First-principles data

slab model of the tetragonal Hf0.5Zr0.5O2 (112) surface (P42/nmc, free-standing, 8 cation layers), 1 NH-for-O substitution(s) per 37 Å² surface cell on each side, layer-by-layer Hf/Zr ordering, indices of the 3.6 × 3.6 × 5.2 Å bulk cell by r2SCAN+rVV10 (remark: not checked against measurements; it may have no barrier to the lower form; only metastable) => E − E_min (E_min: lowest energy found for this film) 19 meV per cation